First-principles data

formula & symmetry & system & method & result \\
\hline
double perovskite La2ZnIrO6 & - & (010) slab, 11.5 Å thick film & r2SCAN+D3(BJ) & total magnetic moment per atom 0.1 μ_B/atom \\
BeHg3TeS3 & No. 38 & - & mBEEF & CBM effective mass 0.08 m₀ \\
Sr2PdCu4Sb3 & No. 21 & Ga incorporated on the Sb sublattice (4-fold site), 1 in every 9 substituted & DFT-r2SCAN & electronic density of states near the Fermi level (within about 0.4 eV) 0.288 states/eV per atom \\
Ir2PdSi2 & No. 127 & - & DFT-r2SCAN & a 7.018 Å; c-axis lattice parameter 2.776 Å \\
MgPb2Sn2Se5 & No. 44 & (100) slab, 8.3 Å thick film & BLYP & VBM depth below vacuum 4.3 eV \\
KMgCuS2 & P2/c & neutral Mg vacancy, 40-atom cell, from the pure elements & DFT-PBEsol & defect formation energy 4.7 eV \\
SnSe3 & P21/m & (100) surface, 5.6 Å film & MS1 & surface formation energy 0.1 J m⁻² \\
NbW8 & No. 139 & (100) slab, 4.8 Å thick film & DFT-PBEsol & E_vac − EF 4.3 eV \\